Calculated properties

At the DFT-LDA level, the (11-20) surface of AlBNSb (space group R3m) (5.1 Å film) shows a density of states within about 0.2 eV of the Fermi level of 0.233 states/eV per atom.
According to DFT (PBEsol), a (101)-oriented surface of Ru3Ta2Ti (space group P4/mmm, tetragonal) (film 5.8 angstroms in thickness) has a density of states within about 0.2 eV of the Fermi level of 0.682 states/eV per atom.